First-principles data

ωB97X-D3(BJ) predicts that the gas-phase reaction RuO4 + SiH(OSiH3)3 → RuO2(OSi(OSiH3)3)(OH) (second reactant: a molecular model of a hydride; surface modeled: silica) has a H···Si distance for the cleaved bond in the product of 3.77 angstrom, a MBO of the broken H–Si bond in the product of 0.00, a length of the new hydrogen–oxygen bond in the reaction product of 0.97 angstrom, a Mayer bond order of the product's new hydrogen–oxygen bond of 0.93, a length of the new silicon–oxygen bond in the reaction product of 1.65 angstrom and a Mayer bond order of the product's new silicon–oxygen bond of 1.07.
RPBE predicts that Si at an Co lattice site, (0001)⟨11-20⟩ edge dislocation, in hexagonal Co in P63/mmc (b = 1/3⟨11-20⟩, ξ ∥ ⟨1-100⟩, gliding on (0001), periodic images of the defect 8.7 Å apart along the line) (remark: the same calculation in r2SCAN missed its lab check in other metals) has a defect–dislocation binding energy, positive for attraction of 0.22 eV.
DFT (r2SCAN) gives an O atom (neighbours Ga at 1.78 Å (which has 4 O), Ga at 1.79 Å (3 O); 2.83 Å from the defect) at interstitial H (charge -1; as H on metal; nearest metals Ga at 1.6 Å, Ga at 3.3 Å, Zn at 3.5 Å, Zn at 3.5 Å and Ga at 3.6 Å) in amorphous InGaZnO4 of low density (4.75 g/cm³) (remark: such values missed their lab check; a learned potential made the glass; usually not the lowest form at this charge; includes a lasting rearrangement of the glass; the sign means little, as η is near 1) a ¹⁷O quadrupolar coupling constant C_Q of 5.11 MHz and a quadrupole asymmetry parameter η of 0.93.
r2SCAN+rVV10 gives yttrium-doped wurtzite Al0.75Sc0.25N (8.33% of cation sites) ((0001) growth plane, +2% biaxial strain, disorder represented by a single quasi-random Al32Sc12Y4N48 supercell) (remark: this method missed its lab check) a piezoelectric coupling coefficient kt^2 of 25.6 %.